Computed values

HSE06 gives orthorhombic BaIrIn4 [Pmma, orthorhombic] an energy of formation of -0.5 eV per atom.
mBEEF gives trigonal SnPt2Se6 [P-31m, trigonal] (remark: doubtful: it includes the strain energy of another functional's geometry) an energy of formation of -0.4 eV per atom.
HSE06 predicts that orthorhombic TiNbNi [Ima2, orthorhombic] (remark: doubtful: it includes the strain energy of another functional's geometry) has an energy of formation of -0.2 eV per atom.
PET-OMAD-S (machine-learned potential) predicts that tetragonal SnCd3S4 [I-42m, tetragonal] has an energy of formation of -0.5 eV per atom.